Formula & Space group & System & Theory & Remark & Result \\
\hline
Sc3AgGa2 & P4/mmm & - & DFT-HSE06 & - & calculated band-gap energy 0.00 eV \\
Pt9Al2Sn & P-3m1 & - & DFT-PBEsol & - & mean atomic volume 15.1 Å3/atom \\
anti-CdI2-type Ti2O & - & - & BEEF-vdW & - & mean density of states in a window of roughly ±0.2 eV centred on EF 0.359 states/eV per atom; ⟨vF⟩ 3.774 10⁵ m/s \\
Ni2Ge & P63/mmc & biaxially strained by -2% in the (0001) plane & DFT-HSE06 & without LO-TO splitting & highest optical phonon frequency at Γ 332 cm^-1 \\
HfSSe & P3m1 & - & RPA@r2SCAN & - & formation energy from the elements -1.66 eV atom⁻¹ \\
InAlS3 & R3m & +1.5% biaxial strain in the (0001) plane & r2SCAN+D4 & - & calculated smallest direct gap 2.340 eV \\
SnB2O3H2 & P31m & - & DFT-r2SCAN & - & electron band mass 1.26 mₑ \\
BeZn5S4Se2 & P3m1 & - & MACE-MPA-0+D3(BJ) (machine-learned potential) & without LO-TO splitting & highest optical phonon frequency at Γ 555 cm^-1 \\